{"formula": "ZrOHI", "sg": "R-3m", "xc": "HSE06+D3(BJ)", "formation energy from the elements [eV atom⁻¹]": -1.89}
{"formula": "Fe8B3C", "sg": "P422", "xc": "DFT-r2SCAN", "remark": "doubtful", "formation energy from the elements [eV atom⁻¹]": -0.09}
{"formula": "Sr2CuAgF8", "sg": "Fmmm", "xc": "DFT-r2SCAN", "mean bond length at the Cu site for 4-fold coordination [Å]": 1.910}
{"formula": "Nb3V3Al2", "sg": "I4mm", "xc": "PET-OMat-S (machine-learned potential)", "polycrystalline transverse sound velocity [km/s]": 2.584, "Debye temperature Θ_D from the average sound velocity [K]": 344.7}